First-principles data

With r²SCAN+rVV10, we obtain for orthorhombic SrCaMgP₂ (Cmc2₁, #36) a formation enthalpy of -1.27 eV per atom.